r2SCAN+rVV10//rev-vdW-DF2 predicts that the loss of one O atom from adsorbed RuO4 to the Ru(0001) surface, leaving RuO3* and O*, at a NH precoverage of 7.9 per nm² (periodic surface cell of 1.02 square nanometres) (remark: the same calculation in rev-vdW-DF2 missed its lab check on clean surfaces' barriers; the layer rearranges into a higher form than its reference, and a lower one may exist; the clean surface's value is doubtful) has an energy of the transition state less that on the clean surface, both relative to the gas of 1.12 eV. optB88-vdW//rev-vdW-DF2 predicts that the reaction Mo((CH3)3CN)2(N(CH3)2)2* → Mo((CH3)3CN)(N(CH3)2)2* + (CH3)3CN* on Mo(110) precovered with 9.1 NH per nm² (periodic surface cell of 1.75 square nanometres) (remark: the same calculation in rev-vdW-DF2 missed its lab check on clean surfaces' barriers; the layer rearranges into a higher form than its reference, and a lower one may exist; it binds differently on the clean surface) has an energy of the transition state less that on the clean surface, both relative to the gas of 4.48 eV.